Simulation summary

- GaPTe2Se2 in P1: PBEsol (remark: doubtful) ε(0) 19.5
- Ga2Se2Te in I41md, +1% uniaxial strain along [001], other dimensions held: PBEsol ε(0) 10.0